Compound & Symmetry & Theory & Total magnetic moment per atom [μ_B/atom] \\
\hline
cubic NbTcRhGa intermetallic & No. 216 & DFT (r2SCAN) & 0.00 \\
monoclinic cadmium selenocyanate & No. 14 & DFT (r2SCAN) & 0.00 \\
cubic caesium niobate & No. 221 & r²SCAN+rVV10 & 0.00 \\
tetragonal Y$_2$MgGe$_2$ (yttrium magnesium germanide) & No. 127 & DFT (PBE) & 0.00 \\
cubic Ac$_4$Pt$_3$ intermetallic & No. 220 & DFT (r2SCAN) & 0.00 \\
monoclinic Ag$_2$Ga$_2$Se$_3$S & No. 5 & hybrid DFT (HSE06) & 0.00 \\
tetragonal K$_4$OBr$_2$ & No. 139 & vdW-DF-cx & 0.00 \\
Li5TiP3 & Imm2 & r²SCAN+rVV10 & 0.00 \\